Computed values

[r²SCAN+rVV10] (0001)-oriented trigonal Si9C9F surface (space group P3m1) (remark: from the mean of two unlike faces): semilocal EA = 6.15 eV, semilocal ionisation potential IP = E_vac − E_V = 7.38 eV
[r²SCAN+rVV10] Ra2Ba2O(O2)3 (space group P4/nmm), (001) surface (remark: from the mean of two faces 0.5 eV apart): semilocal EA = 1.46 eV, semilocal ionisation potential IP = E_vac − E_V = 3.59 eV
[r²SCAN+rVV10] (0 1 0)-oriented monoclinic GaCdAgTe3 surface (space group Cm): semilocal EA = 4.44 eV, semilocal ionisation potential IP = E_vac − E_V = 4.83 eV
[r²SCAN+rVV10] (1 1 -1)-oriented monoclinic Ta3InCdHgTl2O14 surface (space group C2/c) (remark: from the mean of two faces 0.4 eV apart): semilocal EA = 6.35 eV, semilocal ionisation potential IP = E_vac − E_V = 7.73 eV
[r²SCAN+rVV10] (0 1 0)-oriented orthorhombic CuSc2LiRb4P4 surface (space group I222): semilocal EA = 0.03 eV, semilocal ionisation potential IP = E_vac − E_V = 1.08 eV
[r²SCAN+rVV10] rock-salt SrO (space group Fm-3m), (100) surface: semilocal EA = 0.25 eV, semilocal ionisation potential IP = E_vac − E_V = 3.99 eV; vs observed: SrO (Fm-3m): electron affinity = 1 eV
[r2SCAN meta-GGA] orthorhombic cesium hydrogen selenide (CsSeH) (space group Cmc2_1), (0 1 0) face: semilocal EA = 1.01 eV, semilocal ionisation potential IP = E_vac − E_V = 4.32 eV
[r²SCAN+rVV10] (2 1 1)-oriented cubic Pt2Tm2O7 surface (space group Fd-3m) (remark: a learned potential puts a cut that couldn't be used 0.56 J/m² lower; 4f levels left out): semilocal EA = 3.48 eV, semilocal ionisation potential IP = E_vac − E_V = 5.46 eV
[r²SCAN+U] (0 1 1)-oriented triclinic TaNiNdCaO6 surface (space group P-1) (remark: about 1.7 eV more on a face of like energy; 4f levels left out): semilocal EA = 1.10 eV, semilocal ionisation potential IP = E_vac − E_V = 5.12 eV
[r²SCAN+rVV10] (1 1 -2)-oriented monoclinic HgCu2SiTe3S surface (space group Cm): semilocal EA = 4.47 eV, semilocal ionisation potential IP = E_vac − E_V = 4.80 eV
[r²SCAN+rVV10] (0001)-oriented trigonal Ga4Mg2O2S5Cl2 surface (space group P-3m1) (remark: about 4.4 eV less on a face of like energy): semilocal EA = 7.86 eV
[r²SCAN+rVV10] Gd3RuO7 (space group Cmcm), (101) surface (remark: the crystal distorts in a learned potential): semilocal EA = 5.08 eV, semilocal ionisation potential IP = E_vac − E_V = 5.97 eV
[r²SCAN+rVV10] AuAlF8 (space group Pccn), (001) surface: semilocal EA = 8.06 eV, semilocal ionisation potential IP = E_vac − E_V = 10.09 eV
[r²SCAN+rVV10] I-Cu2WS4 (space group I-42m), (001) surface: semilocal EA = 4.23 eV, semilocal ionisation potential IP = E_vac − E_V = 5.85 eV
[r²SCAN+U] monoclinic nickel tungstate (NiWO4) (space group P2/c), (0 1 0) face: semilocal EA = 3.80 eV, semilocal ionisation potential IP = E_vac − E_V = 6.95 eV
[r²SCAN+U+rVV10] (0 0 1)-oriented triclinic Re2W5O22 surface (space group P-1): semilocal EA = 7.07 eV, semilocal ionisation potential IP = E_vac − E_V = 8.96 eV